First-principles data

Within DFT (r2SCAN), SnFe2Ge in R-3m is found to have a heat of formation of 0.3 eV atom⁻¹.
Within r²SCAN+rVV10, ZnCu2As2 in R-3m is found to have a heat of formation of -0.1 eV atom⁻¹.
MoCu5O4 in P-3 was studied in DFT (r2SCAN), where its cell volume per atom equals 13 Å3/atom.
Th2AlON3 in I4mm was studied in DFT (r2SCAN), where its crystallographic density Dx equals 9.93 g/cm3, its energy above the convex hull of competing phases equals 125 meV per atom and its E_coh equals 6.83 eV atom⁻¹.
Within r²SCAN+U, Ni3Si4O14 in P-1 is found to have a heat of formation of -2.1 eV atom⁻¹.
Within DFT (r2SCAN), MnTi6Ge in P21/m is found to have a largest site-resolved magnetic moment of 3.52 μB, a μ0M of 0.00 T, a magnitude of the spin polarisation P at the Fermi energy of 0.00 % and a min(E_non-FM) − EFM of -22 meV per magnetic atom.
A (110) slab of FeKTe2 in I-42d was studied in r²SCAN+rVV10, where its E_surf equals 0.3 J/m^2.
Within DFT (r2SCAN), Mn3As2 in P-3m1 is found to have a crystallographic density Dx of 5.62 g/cm3, an E_coh of 3.49 eV atom⁻¹ and a DOS at the Fermi level of 0.063 per eV per atom.
WOI2 in C2/m was studied in r²SCAN+rVV10, where its heat of formation equals -0.8 eV atom⁻¹.
Cs2As3 in Fmmm was studied in SCAN, where its cell volume per atom equals 40 Å3/atom.
BiGaO5C in P21/c was studied in r²SCAN+rVV10, where its crystallographic density Dx equals 6.86 g/cm3 and its energy above the convex hull of competing phases equals 5 meV per atom.
Within r²SCAN+D4, Bi3AsTe3 in P21/m is found to have a shear modulus of 21 GPa and an E of 52 GPa.